Task: estimate the r2SCAN+rVV10 result for Zr4VWN6 [C2/m] (remark: not the ground state; doubtful: the cell and its end members may not have kept one structure).
Answer: E_mix (ref. Zr₂VN₃ and Zr₂WN₃, both Immm) -21.37 meV/atom